Computed values

compound & space group & system & theory & D(E) averaged from about 0.4 eV below to about 0.4 eV above EF [states/eV per atom] \\
\hline
Ba2Au4In3Sb & C222 & point defect Pb_{In} (5-fold site), on 1 of 9 sublattice sites & r2SCAN meta-GGA & 0.498 \\